Simulation summary

β-Si₃N₄, Mg-Si pair (Mg_Si–Si_N), in its lowest form at each charge | DFT-r2SCAN (remark: not checked against measurements) | lowest diagonal component of the elastic dipole tensor in its principal axes, for charge state +1 and a Fermi level at the valence band edge (positive if it swells the crystal): -4.8 eV | intermediate principal value of the elastic dipole tensor (positive = expansive) for charge state +1, Fermi level at the VBM: 5.1 eV | P_1 in the +1 charge state for E_F = E_v (elastic dipole principal values ordered P_1 ≥ P_2 ≥ P_3, positive for dilatation of the crystal): 13.3 eV
antipolar o-HfO₂ (001) film (Pbca, freestanding, 6 cation layers thick), indexed on a 10.0 × 5.2 × 5.0 Å cell, bare, doped with 1 Si for Hf per 52 Å² cell, dopants in the outermost cation layer | PBEsol on r2SCAN+rVV10 geometries (remark: the same calculation in r2SCAN+rVV10 missed its lab check) | energy of segregation from the middle of the slab (negative if exothermic): -2.352 eV per Si
β-Ga₂O₃, clean (010) surface, ordered monolayer of the amine C4H11N (R-NH2 → RNH2*, R = butyl), 2.91 molecules per nm², 2 per cell | optB88-vdW on rev-vdW-DF2 geometries (remark: not checked against measurements; the uncoated surface has a lower, rebuilt form; includes a rearrangement of the surface) | SAM formation energy per molecule vs the unfunctionalized surface and gas-phase precursor (negative if exothermic): -2.21 eV
OH/H-terminated AlN(101̄0) (one OH on each surface Al, one H on each surface N), band of the O-H stretch of hydrogen-bonded OH bonded to Al (one mode per cell) at the reacting site after the step O-H* + SiMe3(NMe2) → O-SiMe3* + HNMe2, 0.9 nm² cell | rev-vdW-DF2 (remark: not checked against measurements; the product may have lower forms) | surface-normal component of the infrared intensity per cell: 4.1 km/mol
wurtzite GaN co-doped with Mg (8.33% of cation sites) and Ge (8.33% of cation sites), stress-free, one quasi-random Ga40Mg4Ge4N48 cell, lowest unconstrained path found for polarization reversal in 48 formula units | HSE06 on r2SCAN+rVV10 geometries (remark: not checked against measurements) | ferroelectric switching barrier: 101.9 meV per formula unit
Si dangling bond (backed by three Si) with Al in place of the Si near the interface of SiO2 on Si0.75Ge0.25(001) strained to Si, 0.8 Å into the Si0.75Ge0.25 from interface 2 | DFT-HSE06 (remark: one site in one model; a hybrid's energy for a metal is a doubtful reference; not checked against measurements) | passivation reaction energy (negative if exothermic) exchanging atoms with fcc Al and Si (Fermi level at mid-gap of Si0.75Ge0.25): -0.28 eV
reaction chd* → cyclo[CH2CHCHCHCHCH]* + H* on Rh(111) precovered with 2.5 Me-amd per nm², 1.57 nm² cell, Me-amd: N,N'-dimethylacetamidinate, chd: 1,3-cyclohexadiene | rev-vdW-DF2 (remark: this method missed its lab check on clean surfaces' barriers; any barrier to entering the layer is left out) | E_TS − E(gas-phase reactant): -1.39 eV
non-crystalline GeS₂, one NH3 molecule, at one cell's bottleneck, in a ring of 11 Ge and 11 S atoms, centred 2.4 Å from the nearest atom of the undisturbed glass, closest contact H to S 2.24 Å | rev-vdW-DF2 on r2SCAN+rVV10 geometries (remark: not checked against measurements; a learned potential made the glass; the barrier is only a lower bound for its path; a lower path may be missing) | bottleneck energy of the easiest permeation path through the glass, relative to the permeant in vacuum: 0.40 eV | E_TS − E_min for diffusion (TS: highest point of the easiest path through the glass, min: lowest-energy site): 2.13 eV
reaction Al(N(CH3)2)3* → Al(N(CH3)2)2* + N(CH3)2* on Al/Sc-terminated Al3Sc(111) precovered with 2.5 (Cp) per nm², 2.03 nm² cell | harmonic transition-state theory on rev-vdW-DF2 (remark: this method missed its lab check on clean surfaces' barriers; the surface itself rearranges; may be too fast, as any rise to the separated fragments isn't counted) | log₁₀ of the forward rate constant k_f (s⁻¹) at 200 °C: 5.8 | log₁₀ of the forward rate constant k_f (s⁻¹) at 300 °C: 7.1 | log₁₀ of the forward rate constant k_f (s⁻¹) at 400 °C: 8.1 | log10 γ (reaction probability per gas-phase collision with the surface, no blocking by the layer, 300 °C): -5.2
Pd-Al compound Pd₂Al₃ (P3̄m1), freestanding nanowire (growth direction [101̄0], diameter 0.64 nm), 15 atoms per repeat, as Al9Pd6, 300 K, current along the wire | PBEsol on rescaled r2SCAN geometries (remark: not checked against measurements; partly reconstructed from the ideal cut) | conductance in the ballistic limit: 3.28 G₀ | Sharvin conductance per unit area: 0.783 ×10¹⁵ S/m² | ratio of ballistic conductance per cross-sectional area to that of the bulk: 1.37 | (σ/τ)/(σ/τ)_bulk at equal constant τ: 0.766
silanol-terminated SiO₂ (α-cristobalite, (101) face) with 4.9 single ≡Si–OH sites per nm², Si atom (in C3H9O5Si; bonded to 3 O, and to O of the surface) of the adsorbed product of the step O-SiMe(OMe)2* + O3 → O-Si(OMe)2(OOOMe)* (earlier: SiMe(OMe)3 binds at O-H and loses OMe as MeOH), coverage 0.61 per nm² | r2SCAN ΔSCF on r2SCAN+rVV10 geometries (remark: its lab check passed, but had no case like this; the product may have lower forms) | E_B(Si 2p3/2) (adsorbate-free surface E_vac = 0, calibrated to one experimental line): 108.58 eV | Si 2p3/2 core-level shift with respect to the substrate line: -0.07 eV | initial-state contribution to the substrate-referenced silicon 2p3/2 binding-energy shift: -0.05 eV | Si 2p3/2 core-level shift from the substrate line (final-state part only): -0.02 eV
silicon vacancy close to the Si(111)/Si₃N₄ interface, 1.7 Å into the Si from interface 1, at a site bonded to 4 Si | DFT-HSE06 (remark: one site in one model; one charge is only metastable; the defect moves or rebonds away from this site; this method missed its lab check) | 0/-2 CTL with respect to the VBM of Si: 1.72 eV | CTL (0/-2) depth below the Si CBM: -0.60 eV | (0/-2) charge transition level above the a-Si₃N₄ VBM: 3.20 eV | E_c − E(0/-2), amorphous Si₃N₄: 1.24 eV
vacuum-separated Hf₀.₅Zr₀.₅O₂ (1̄11) slab containing 6 cation layers and constructed from the monoclinic structure (space group P21/c), Hf and Zr in alternate planes, bare, doped with 2 Ga for Hf and 1 O vacancy per 44 Å² cell, dopants in the middle layers | one-shot HSE06 on r2SCAN+rVV10 orbitals and geometries (remark: not checked against measurements) | solution energy per Ga, taking up β-Ga₂O₃ and giving off monoclinic HfO₂: 1.251 eV per Ga
a-InGaZnO (In:Ga:Zn = 5:1:6), O atom (bonded to 3 In; 3.56 Å from the defect) at interstitial H (charge -1; as H on metal; nearest metals Zn at 1.6 Å, In at 2.0 Å, In at 3.3 Å, In at 3.3 Å and Zn at 3.4 Å) | HSE06 on r2SCAN geometries (remark: such values missed their lab check; a learned potential made the glass; usually not the lowest form at this charge) | electric quadrupole coupling constant C_Q of the O-17 nucleus: 5.17 MHz
amorphous In-Ga-Zn oxide (In:Ga:Zn = 3:1:1), O atom (bonded to 2 In, 1 Ga and 1 Zn; 2.54 Å from the defect) at an O vacancy with one H 2.2 Å away (charge -1; as H on metal; the missing O was bonded to 2 In and 1 Zn; the metals nearest to the vacant site are In at 1.6 Å, Zn at 1.7 Å, In at 2.4 Å, Ga at 3.3 Å and In at 3.5 Å) | LAK on r2SCAN geometries (remark: such values missed their lab check; a learned potential made the glass; it may ionize in a larger cell; metals trap two of the electrons, and in HSE06 such forms are almost never as stable as charge +1) | electric quadrupole coupling constant C_Q of the O-17 nucleus: -3.30 MHz
polar orthorhombic (Pca21) HfO₂ with Y on 6.25% of the cation sites and Ta on 6.25% of the cation sites, clamped to the polar phase's (001) plane at 0% biaxial strain, in its own lowest orientation, one quasi-random Hf28Y2Ta2O64 cell | r2SCAN+rVV10 | ECN of O: 3.4 | mean bond length around O: 2.129 Å
a-InGaZnO (In:Ga:Zn = 3:2:1), O atom (neighbours Ga at 1.91 Å (which has 5 O), In at 2.06 Å (6 O), In at 2.18 Å (6 O), In at 2.32 Å (6 O); 2.36 Å from the defect) at an O vacancy (charge +2; the missing O was bonded to 3 In and 1 Zn; nearest metals In at 2.3 Å, In at 2.3 Å, Zn at 2.5 Å, In at 2.5 Å and Ga at 3.4 Å) | r2SCAN ΔSCF (remark: not checked against measurements; a learned potential made the glass; includes a lasting rearrangement of the glass; without the cell's charged background, about 0.2 eV higher per unit of positive charge) | O 1s core-level binding energy shift relative to the O average in the defect-free film: 0.09 eV
rutile TiO2 (P42/mnm), Ir on Ti's site, net spin 2 μB at charge +1 and 1 μB at charge 0 | DFT-r2SCAN (remark: depends on the cell's size; such values missed their lab check) | photoluminescence linewidth at 0 K for recombination of a conduction-band electron with the defect in charge state +1: 0.44 eV
amorphous In-Zn-O with In:Zn = 1:5, Zn atom (bonded to 4 O; 3.58 Å from the defect) at an O vacancy holding one H (charge -1; as H on metal; the missing O was bonded to 1 In and 3 Zn; nearest metals Zn at 1.6 Å, Zn at 1.9 Å, In at 2.1 Å, Zn at 2.5 Å and Zn at 3.1 Å) | LAK on r2SCAN geometries (remark: such values missed their lab check; a learned potential made the glass; it may ionize in a larger cell; metals trap two of the electrons, and in HSE06 such forms are almost never as stable as charge +1) | ⁶⁷Zn quadrupole coupling C_Q (eQV_zz/h): -16.7 MHz
hydroxylated wurtzite ZnO(0001), with 5.6 bridging OH per nm², N atom (in C8H24N4Ta; bonded to 2 C and Ta; N-C 1.44 to 1.46 Å, N-Ta 2.10 Å; one of 2 alike) of the adsorbed product of the step O-H* + Ta(NMe2)5 → O-Ta(NMe2)4* + HNMe2, coverage 0.92 per nm² | HSE06 ΔSCF on r2SCAN+rVV10 geometries (remark: its lab check passed, but had no case like this; the slab has an unscreened polarization field; the slab's own field lowers the top's lines by roughly 0.2 eV against the substrate's; the product may have lower forms) | E_B(N 1s) (adsorbate-free surface E_vac = 0, calibrated to one experimental line): 400.25 eV
NbN (niobium nitride) (Fm3̄m), in shear on (110) along [001], other stresses relaxed | RPBE (remark: in r2SCAN the structure is unstable, or nearly so, even before it's strained) | true stress in shear at 38.5% strain: 37.9 GPa | true stress in shear at 42% strain: 45.2 GPa | true stress in shear at 45.5% strain: 52.4 GPa | true stress in shear at 46.1% strain: 53.6 GPa | true stress in shear at 46.6% strain: 53.0 GPa | true stress in shear at 47.8% strain: 52.9 GPa
NH₃-mediated water attack that cleaves the Si–C bond of Si(OSiH₃)(OH)₂-CH₃ (a molecular model of a low-κ organosilicate) in aqueous solution, 3 further explicit waters, etchant at 1 mol/L, associative path | ωB97M-V/SMD//B3LYP-D4 (remark: this method missed its lab check; the change with temperature is unreliable) | ΔG‡ at 80 °C (maximum rise in G from the reactants or any prior minimum): 164.3 kJ/mol | lg(k/s⁻¹) per bond from Eyring theory at 80 °C and c(etchant) = 1 mol/L: -11.4
ordered Hf₀.₅Zr₀.₅O₂ (Pc), Al-W pair (Al_Hf–W_Hf), polar orthorhombic phase, Hf and Zr in alternate (001) planes, charge -1, spin 1, about C1 symmetry, nucleus: Zr with 7 O at 2.02 to 2.34 Å, 3.41 Å from the atom with the most spin | r2SCAN on HSE06 geometries | net unpaired spin inside the atomic Voronoi polyhedron: 0.007 electrons
tetragonal (P42/nmc) Hf0.5Zr0.5O2 with Ba on 3.12% of the cation sites and compensating vacancies on 1.56% of the O sites, clamped to the polar phase's (111) plane at +1% biaxial strain, in its own lowest orientation, one quasi-random Zr16Hf15BaO63 cell | r2SCAN+rVV10 (remark: this method missed its lab check; the tetragonal cell is distorted, and is tetragonal only on average) | energy relative to the polar orthorhombic Pca2_1 film: 49.4 meV per formula unit
Ge(100)-(2×1) with every dimer capped by one OH and one H, the OH groups aligned on one side of the row, Cl atom (in ClH2Si; bonded to Si; accepting an H bond from O) of the adsorbed product of the step O-H* + SiH2Cl2 → O-SiH2Cl* + HCl, coverage 0.78 per nm² | r2SCAN ΔSCF on r2SCAN+rVV10 geometries (remark: not checked against measurements; the product may have lower forms) | Cl 2p3/2 binding energy shift relative to Cl bonded to Si in gas-phase SiH₂Cl₂: -1.87 eV | Cl 2p3/2 BE shift, initial-state part (reference: Cl bonded to Si in gas-phase SiH₂Cl₂): -0.11 eV | final-state contribution to the Cl 2p3/2 core-level shift relative to Cl bonded to Si in gas-phase SiH₂Cl₂: -1.76 eV
clean Si(001)-2×1, band of the Ge-H stretch of GeH3 bonded to Si (the lower in wavenumber of 2 such; one mode per cell) at the reacting site after the step GeH4(g) → GeH3* + H* (at the two atoms of one dimer (bare Si and bare Sn)), 2.4 nm² cell | rev-vdW-DF2 (remark: not checked against measurements; the product may have lower forms) | surface-normal component of the infrared intensity per cell: 8.1 km/mol
reaction H2* + Cl* → HCl* + H* on Si-terminated IrSi(011) (axes b < a < c) precovered with 8.9 Cl per nm², 1.57 nm² cell | harmonic transition-state theory on optB88-vdW//rev-vdW-DF2 (remark: the same calculation in rev-vdW-DF2 missed its lab check on clean surfaces' barriers) | log10 of the forward rate coefficient in s⁻¹ per surface site at 200 °C, for unit coverages of the reactants: 4.9 | log10 of the forward rate coefficient in s⁻¹ per surface site at 300 °C, for unit coverages of the reactants: 6.3 | log10 of the forward rate coefficient in s⁻¹ per surface site at 400 °C, for unit coverages of the reactants: 7.2 | lg(k_rev/s⁻¹) at 300 °C, site-normalised, unit coverages: 2.2
gaseous SnH3(hmds), name: (bis(trimethylsilyl)amido)trihydridotin | G0W0@ωB97X-D3(BJ)//ωB97X-D3(BJ) | negative of the energy of occupied level 1 relative to vacuum, counted from the highest, degenerate levels grouped: 8.9 eV
cubic Y₂O₃, Si-for-Y substitution, on the Y site with 6 O neighbours at a mean 2.28 Å, net spin 1 μB at charge 0 and 0 μB at charge -1, in a metastable form at charge -1 | DFT-r2SCAN (remark: one charge is never the lowest (negative U); one charge would lose its carrier to a band) | mass-weighted structural difference ΔQ = (Σ m_i ΔR_i²)^½ between charge states 0 and -1: 2.28 amu^½ Å | largest atom displacement on changing charge state, 0/-1: 0.13 Å
amorphous In-Zn-O with In:Zn = 5:1, O atom (bonded to 3 In and 1 Zn; 2.94 Å from the defect) at an O vacancy with one H 2.3 Å away (charge -1; as H on metal; the missing O was bonded to 1 In and 2 Zn; the metals nearest to the vacant site are Zn at 1.5 Å, Zn at 1.6 Å, In at 1.8 Å, In at 3.0 Å and In at 3.7 Å) | LAK on r2SCAN geometries (remark: such values missed their lab check; a learned potential made the glass; it may ionize in a larger cell; metals trap two of the electrons, and in HSE06 such forms are almost never as stable as charge +1) | electric quadrupole coupling constant C_Q of the O-17 nucleus: 1.87 MHz
metal–ferroelectric–metal stack (P4mm KNbO₃ (001) film, CoAl (001) electrodes with Co termination, short-circuited), 16 cation planes thick, ending in NbO2 below and KO above, CsCl-type CoAl strained to fit the film, abrupt single-domain model, polarized toward the top interface, at the interface that the polarization points toward | r2SCAN+rVV10 (remark: not checked against measurements) | surface density of contacts between the film's O and the electrode's Co: 6.3 per nm² | closest O(film)···Co(electrode) contact: 1.94 Å | average contact length d_avg from oxygen in the film to cobalt in the electrode: 1.94 Å | surface density of contacts between the film's K and the electrode's Co: 31.7 per nm² | closest K(film)···Co(electrode) contact: 2.39 Å | average contact length d_avg from potassium in the film to cobalt in the electrode: 3.30 Å
baddeleyite-type HfO₂, Os-for-Hf substitution, charge 0, spin 1, about C1 symmetry, nucleus: Os with 6 O at 1.94 to 2.17 Å, part of the defect and with the most spin | PBEsol on HSE06 geometries | net unpaired spin inside the atomic Voronoi polyhedron: 1.395 electrons